Simulation summary

r2SCAN+rVV10//rev-vdW-DF2 predicts that the elementary step SiBr2(CH3)2* + * → SiBr(CH3)2* + Br* on Mo(110) (remark: not checked against measurements) has a reaction energy (each species adsorbed separately) of -0.18 eV.